Crystal, Space group, experiment, Functional, Remark, Polycrystalline shear wave velocity [km s⁻¹], θD from the mean sound velocity [K]
Fe2MnRu6Nb3, "Immm, #71", -, PET-OMat-S (machine-learned potential), -, 2.952, 400.8
CoPt8, I4/mmm, -, GGA-PBEsol, -, 2.162, 295.8
InTl2Na3O6, "C2/m, #12", -, GGA-PBEsol, -, 2.531, 355.7
NiCoW2, "Pmm2, #25", -, GGA-PBEsol, -, 2.523, 361.1
ZnMg2CdSeTe3, "Amm2, #38", -, HSE, -, 1.881, 199.5
OsRe7, "P-6m2, #187", -, PET-OMAD-S (machine-learned potential), -, 2.554, 349.5
MgSiO3, "C2/m, #12", "MgSiO3 (enstatite, Pbca): Debye temperature 734 K (298 K, from elastic constants); MgSiO3 (perovskite, Pnma): transverse speed of sound 6.49 km/s (298 K, ultrasonic)", GGA-PBEsol, -, 5.029, 769.6
Rb2CsKAg4S4, C2/m, -, GGA-PBEsol, -, 2.009, 224.0
TaCa3N3, "Cmcm, #63", -, GGA-PBEsol, -, 3.114, 403.6
BiGaTeSe, "Cm, #8", -, MACE-MPA-0 (machine-learned potential), -, 1.415, 151.5
RhCoSi4, "P4/mmm, #123", -, r²SCAN, -, 3.392, 475.2
Mg2CoPtCu4, I4/mmm, -, GGA-PBEsol, not the ground state, 2.646, 375.1